Calculated properties

Calculations on NiPt3Cu8 (space group P-3m1) with GGA-PBEsol yield a lowest optical phonon frequency at Γ (imaginary shown as negative) of 85.64 cm^-1.

Calculations on rhombohedral ZnIn2S4 (space group R3m) (+1% biaxial strain in the (0001) plane) with rVV10 yield a lowest optical phonon frequency at Γ (imaginary shown as negative) of 31.41 cm^-1.

With HISS, we obtain for chalcopyrite beryllium silicon nitride a lowest optical phonon frequency at Γ (imaginary shown as negative) of 473.6 cm^-1.

Calculations on the La-Ir-Ag compound La₂IrAg (space group R3m) with GGA-PBEsol yield a lowest optical phonon frequency at Γ (imaginary shown as negative) of 71.09 cm^-1.

Calculations on GaInAsSb (space group Pmm2) (-1.5% uniaxial strain along [100]) with MACE-MPA-0+D3(BJ) (machine-learned potential) yield a lowest optical phonon frequency at Γ (imaginary shown as negative) of 34.18 cm^-1.

With optPBE-vdW, we obtain for chalcopyrite zinc tin arsenide (space group I4̄2d) (+1% biaxial strain in the (001) plane) a lowest optical phonon frequency at Γ (imaginary shown as negative) of 58.95 cm^-1.

Calculations on PTe (space group I4/mmm) with r²SCAN yield a lowest optical phonon frequency at Γ (imaginary shown as negative) of 19.73 cm^-1.

With rVV10, we obtain for hexagonal GaTe (space group P63/mmc) a lowest optical phonon frequency at Γ (imaginary shown as negative) of 17.02 cm^-1.